DFT results

Within PBEsol, Ti1 W3 (R-3m) is found to have a density of states within about 0.4 eV of the Fermi level of 0.815 states/eV per atom.
Within PBEsol, HfMo2O8 (Pmn21) is found to have a mean electron effective mass of 0.90 m_e.